formula & space group & method & result \\
\hline
CoMn2Fe3(PO4)6 & P1 & r2SCAN+U & electrons per atom (filled shells, Co 3d) 6.7; band centre from the valence band top (filled shells, Co 3d) -4.79 eV; electrons per atom (filled shells, Mn 3d) 4.9; band centre from the valence band top (filled shells, Mn 3d) -3.78 eV; electrons per atom (filled shells, Fe 3d) 5.6; band centre from the valence band top (filled shells, Fe 3d) -5.71 eV \\
CaCuGa₂Al & I-4m2 & r²SCAN & nearest neighbours (Ga–Ga) 2.50 Å; nearest neighbours (Cu–Ga) 2.53 Å; nearest neighbours (Ga–Al) 2.53 Å; nearest neighbours (Ca–Ga) 3.14 Å \\